1. BiInSe$_{2}$Te, sheet, -0.5% biaxial strain in its plane: PBE0@PBE (remark: doubtful) ionization energy 6.32 eV
2. hexagonal La$_{2}$O$_{3}$, -3% biaxial strain in the (0001) plane, other dimensions held: GW (G₀W₀@PBE) (remark: doubtful: the step to a band edge, which was taken from another method's bands, may not hold here) calculated smallest direct gap 5.274 eV; vs experiment: La2O3 (C-form, Ia-3): optical gap = 5.6 eV (film, onset of strong absorption, UV absorption edge)
3. LaYAl2O6 (I-42m), -3% biaxial strain in the (001) plane: PBE lattice constant a 5.166 Å, lattice constant c 7.800 Å, density 6.027 g/cm³, mean distance to the nearest neighbour 1.997 Å, shortest distance from O to its first shell of neighbours 1.871 Å, longest distance from O to its first shell of neighbours 1.950 Å
4. Sn$_{3}$Ge$_{2}$SiN$_{8}$ (Pm): SevenNet-l3i5 (machine-learned potential) bulk modulus 92 GPa